crystal & symmetry & functional & reflectivity at 450 nm [%] & reflectivity at 550 nm [%] & reflectivity at 633 nm [%] & reflectivity at 650 nm [%] \\
\hline
Ni5SnSb & No. 123 & DFT-r2SCAN & 50 & 59 & 66 & 66 \\